{"formula": "Au4InBi", "sg": "R3, rhombohedral", "case": "ε_biax = -4.5% in the (0001) plane, all other strains zero", "xc": "LDA (VWN)", "theoretical VBM–CBM gap [eV]": 0.0}
{"formula": "rutile SnO2", "sg": "P42/mnm", "case": "+2% biaxial strain in the (001) plane, other dimensions held", "measured": "unstrained SnO2 (P42/mnm): band gap 3.5 eV (approximate)", "xc": "HSE06@PBE", "theoretical VBM–CBM gap [eV]": 2.0}